Calculated properties

## InGaZnO4 (P2/m), Si-vacancy pair (Si_Ga–V_In), ordered cation sublattice, on the In site of 6 O neighbours (2.19 Å mean bond length), net spin 1 μB at +1, 2 μB at 0, in metastable states at +1 and 0
HISS results
remark: the same atoms are lower as another defect; may be a broken-symmetry spin state; one charge is never the lowest (negative U); from an extrapolated curve; such values missed their lab check
relaxation energy (charge +1, from the geometry of charge 0): 0.96 eV
Huang Rhys factor (charge +1, from the geometry of charge 0): 36

## monoclinic ZrO2, Ca-Ta pair (Ca_Zr–Ta_Zr), ground-state configuration in each charge state
DD-r²SCAN results
remark: the supercell may bias an open shell's anisotropy; not checked against measurements
lowest principal value of the elastic dipole (positive if it expands the crystal) (charge -2, Fermi level at the valence band top): 2.7 eV
middle principal value of the elastic dipole (positive if it expands the crystal) (charge -2, Fermi level at the valence band top): 5.0 eV
highest principal value of the elastic dipole (positive if it expands the crystal) (charge -2, Fermi level at the valence band top): 13.7 eV

## zincblende Si0.5Ge0.5 (F-43m), P-vacancy pair (P_Si–V_Si), atomically ordered alloy, net magnetization 1 μB/cell (q = 0), 2 μB/cell (q = -1)
DFT (r2SCAN) results
remark: the spin is unsure; the same atoms are lower as another defect; such energies were too low in their lab check
vertical emission energy if radiative (electron capture at charge 0): 0.38 eV
vertical photoionization energy (electron release from charge -1): 0.52 eV
vertical emission energy if radiative (hole capture at charge -1): 0.26 eV
vertical photoionization energy (hole release from charge 0): 0.39 eV

## Tb-doped polar orthorhombic Hf0.5Zr0.5O2 (Pca2₁) with Tb on 18.8% of cation sites and charge-compensating vacancies on 4.69% of O sites, σ = 0, single SQS configuration, Hf13Zr13Tb6O61
r²SCAN+rVV10 results
remark: the polar phase is strongly distorted; a more distorted form of the stress-free polar phase is lower
mean Born effective charge of Tb: 4.00 e
mean Born effective charge of Hf: 5.15 e
mean Born effective charge of Zr: 5.24 e
mean Born effective charge of O: -2.61 e

## zinc-blende InP (F-43m), Ga on P's site, charge -1, spin 1/2, about C1 symmetry, nucleus: In with 1 Ga at 2.53 Å and 3 P at 2.57 to 2.61 Å, 2.53 Å from the atom with the most spin
r²SCAN on HSE06 geometries results
remark: the isotropic part lacks core polarization; in a test radical the isotropic part was over 25% off the all-electron value
isotropic ¹¹⁵In hyperfine coupling a: 75.4 MHz
axial ¹¹⁵In hyperfine coupling b (A∥ = a + 2b): 13.7 MHz

## hydroxyl-terminated β-Ga2O3(010), 5.8 terminal OH and 5.8 bridging OH per nm², reaction O-InCl2* + H2O → O-InCl(OH)* + HCl (co-reactant's ligand exchange; following O-H* + InCl3 → O-InCl2* + HCl; the grafted In is bonded to one O and two OH of the surface), lateral cell area of 1.37 nm²
transition-state theory on r²SCAN+rVV10 results
remark: this method missed its lab check on barriers; the barrier may be largely the molecule's release from another site; the products lie above the transition state
log10 of the rate of crossing the barrier in s⁻¹ (from the gas at 1 Torr, per free site, 200 °C): 0.0
log10 of the rate of crossing the barrier in s⁻¹ (from the gas at 1 Torr, per free site, 300 °C): 0.3
log10 of the rate of crossing the barrier in s⁻¹ (from the gas at 1 Torr, per free site, 400 °C): 0.5
log10 of the rate constant of crossing the barrier in s⁻¹ (from the adsorbed state, 100 °C): -0.4
log10 of the rate constant of crossing the barrier in s⁻¹ (from the adsorbed state, 200 °C): 2.3
log10 of the rate constant of crossing the barrier in s⁻¹ (from the adsorbed state, 300 °C): 4.1

## gallium zinc oxide (amorphous, 5 Ga per 1 Zn), Ga atom (with a share of the trapped electrons; neighbours O at 1.85, 1.87 and 1.89 Å; nearest metal Ga at 2.39 Å; 3.36 Å from the defect) at interstitial H (charge -1; as a hydroxyl; nearest metals Ga at 2.3 Å, Ga at 2.5 Å, Ga at 2.6 Å, Zn at 2.7 Å and Ga at 2.9 Å)
HSE06 on r²SCAN geometries results
remark: such values missed their lab check; a learned potential made the glass; metals trap two of the electrons
quadrupole coupling C_Q of ⁷¹Ga: -19.4 MHz
field-gradient asymmetry η: 0.11

## α-quartz SiO2, As-Hf pair (As_Si–Hf_Si), charge 0, spin 1/2, about C1 symmetry, nucleus: O with 1 Si at 1.62 Å and 1 As at 1.79 Å, 1.79 Å from the atom with the most spin
r²SCAN on HSE06 geometries results
remark: this charge is never the stable one; in a test radical the isotropic part was over 25% off the all-electron value
isotropic ¹⁷O hyperfine coupling a: -143 MHz
axial ¹⁷O hyperfine coupling b (A∥ = a + 2b): -32.1 MHz

## indium gallium oxide (amorphous, 1 In per 1 Ga), O atom (bonded to 2 In and 1 Ga; 3.50 Å from the defect) at interstitial H (charge -1; as a hydroxyl; nearest metals Ga at 2.3 Å, In at 2.6 Å, In at 2.7 Å, Ga at 2.7 Å and Ga at 2.7 Å)
LAK on r²SCAN geometries results
remark: such values missed their lab check; a learned potential made the glass; metals trap two of the electrons, and in HSE06 such forms are almost never as stable as charge +1; includes a lasting rearrangement of the glass
quadrupole coupling C_Q of ¹⁷O: 4.61 MHz

## the reaction Ni(CH2CHCH2)* → Ni* + CH2CHCH2* on Si-terminated NiSi2(111) precovered with 7.8 Si per nm², 1.15 nm² cell
optB88-vdW//rev-vdW-DF2 results
remark: this method puts whole depositions too far uphill; the surface itself rearranges
reaction energy (each species adsorbed separately): -0.28 eV

## hydroxylated hexagonal La2O3(0001), with 10.0 OH per nm², surface O atom (bonded to 3 La, and to Al of the adsorbate; 0.7 Å below the adsorbate-free surface's top heavy atom) beside the adsorbed product of the step O-H* + AlEt3 → O-AlEt2* + C2H6, coverage 0.83 per nm²
r²SCAN on r²SCAN+rVV10 geometries results
remark: one of several forms of this termination; the surface is metastable, as it has a lower form; the product may have lower forms; a little less sure, as it converged slowly
Bader charge of O (with the core hole, counting its charge): -0.90 e

## MgZnO2 (Pmc21) with Si on 6.25% of the Zn sites (1.3×10²¹ cm⁻³), ordered alloy, periodic array of neutral dopants, at the undoped r2SCAN lattice, no spin-orbit coupling
TASK on r²SCAN geometries results
remark: the same calculation in HSE06 missed its lab check
optical effective mass along a (undoped host with as many electrons in rigid bands): 0.585 m_e
optical effective mass along b (undoped host with as many electrons in rigid bands): 0.621 m_e
optical effective mass along c (undoped host with as many electrons in rigid bands): 0.593 m_e

## the reaction Rh(EtCp)(cod)* + H* → Rh(cod)* + EtCpH* on Rh(100), EtCpH: 1-ethylcyclopentadiene, cod: 1,5-cyclooctadiene
rev-vdW-DF2 results
remark: this method puts whole depositions too far uphill; an adsorbed state has a lower form, perhaps behind a barrier
reaction energy (each species adsorbed separately): -1.81 eV

## the reaction Al(CH3)2Cl* → Al(CH3)Cl* + CH3* on Al-terminated γ-TiAl(110) precovered with 4.4 N(CH3)2 per nm², 1.37 nm² cell
RPBE//rev-vdW-DF2 results
energy of the transition state relative to the gas-phase reactant: 2.79 eV

## Ag3Sn (Pmmn), D0a with b < c < a, tensile loading in the [001] direction, remaining five stress components at zero
DFT (r2SCAN) results
remark: past the first instability in r2SCAN
lowest phonon frequency (over a small supercell's wavevectors without the translations, negative if imaginary, at 17.5% tensile strain): 0.53 THz

## vapor-phase ligand metathesis of TaI5 with SiCl4 giving TaClI4 and SiCl3I
PBE0-D3(BJ)//ωB97X-D3(BJ) results
remark: not checked against measurements
activation enthalpy at 298 K (from separated reactants, singlet path): 81.8 kJ/mol

## InGaZnO4 (R3m) with Sn on 6.25% of the Zn sites (7.7×10²⁰ cm⁻³), crystal with Ga and Zn in separate layers, periodic array of neutral dopants, at the undoped r2SCAN lattice, no spin-orbit coupling
LAK on r²SCAN geometries results
remark: the same calculation in HSE06 missed its lab check
optical effective mass along c (undoped host with as many electrons in rigid bands): 0.604 m_e
optical effective mass perpendicular to c (undoped host with as many electrons in rigid bands): 0.456 m_e

## initially bare Si(111), with adatoms and rest atoms (2×2), after adsorbing 5.2 Br per nm², removal of one surface atom as SiBr(g), 1.53 nm² cell
rev-vdW-DF2//r²SCAN+rVV10 results
remark: not checked against measurements; a rebuilt layer, which a real surface needn't reach; an upper bound
removal energy (at the easiest site found, with any ligands taken from the surface): 3.41 eV

## a-GeSe, reaction Ge-Ge + H2 → Ge-H + H-Ge of one molecule with one Ge-Ge bond, min. found across such bonds
r²SCAN+rVV10 results
remark: barely checked against measurements; a learned potential made the glass; probably about 0.2 eV too low, to judge by coupled cluster on molecules
transition-state energy (relative to the free gas and the empty glass): 0.86 eV

## 3C-SiC, Ag at the Si position (Ag_Si), ground-state configuration in each charge state
hybrid DFT (HSE06) results
remark: not checked against measurements
isotropic principal value of the elastic dipole (positive if it expands the crystal) (charge 0): 12.5 eV

## O_i defect in amorphous In-Zn oxide, cation ratio In:Zn = 2:1, at a site where it rests at charge 0 as a peroxide ion, with O bonded to Zn at 2.02 Å, In at 2.31 Å, and O bonded to In at 2.12 Å, Zn at 2.15 Å, Zn at 2.16 Å, Fermi level at the conduction band minimum, against ½O2
HSE06 (relaxed in HSE06) results
remark: a learned potential made the glass; not checked against measurements, and a related check on crystals missed; one site in one model; includes a lasting rearrangement of the glass
formation energy (charge -2): -0.20 eV

## gas-phase ion-pair formation e⁻ + WO2H(OiPr) → WO2H⁻ + OiPr⁺ (rearranged) + e⁻
CCSD(T)//ωB97X-D3(BJ) results
remark: not checked against measurements; some of this molecule's thresholds have a large triples correction; a ground state's spin is unsure
thermochemical threshold energy at 0 K: 8.78 eV

## amorphous HfO2 and amorphous SiO2 between TiN(001) electrodes with 1.7 more O per nm², Ti atom (bonded to 5 N at 1.99 to 2.17 Å and 1 Cl at 2.69 Å; bonded to the added Cl; in the electrode's outer plane against the amorphous HfO2) at Cl on O's site (2.4 Å into the amorphous HfO2 from the electrode's outer plane) in a stack
PBEsol ΔSCF on r²SCAN geometries results
remark: atoms' shifts narrowly missed their lab check; one small model of the interface; the stack has a lower, rebuilt form; includes a wider rearrangement of the stack
core-level Ti 2p binding-energy shift (relative to the same atom without the defect): -0.29 eV
initial-state part of the Ti 2p shift (relative to the same atom without the defect): -0.29 eV
final-state (screening) part of the Ti 2p shift (relative to the same atom without the defect): 0.00 eV

## 5-layer stack of InSe in AbbA BccB CaaC BccB CaaC stacking, site order: bottom to top, uppercase = anion
HSE06 on r²SCAN+rVV10 geometries results
remark: not checked against measurements
valence band maximum relative to the vacuum above (at 0.09 of the way from Γ to M): -5.879 eV
share of the valence band maximum on layer 1 from the bottom: 10 %
share of the valence band maximum on layer 2 from the bottom: 24 %
share of the valence band maximum on layer 3 from the bottom: 31 %
share of the valence band maximum on layer 4 from the bottom: 25 %
share of the valence band maximum on layer 5 from the bottom: 10 %